{"compound": "clean monoclinic HfO2(-111) surface", "system": "Cl atom (in Cl3Ge; bonded to Ge, and to Hf of the surface; one of 2 alike) of reacted GeCl4 (split into Cl3Ge (on Hf and O) and Cl (on Hf)), surface coverage 0.76 nm⁻²", "method": "HSE06 ΔSCF on r2SCAN+rVV10 geometries", "remark": "not checked against measurements; other products may be lower", "Cl 2p3/2 core-level shift (CLS) from the line of Cl bound to Ge in gas-phase GeCl4 [eV]": -0.93}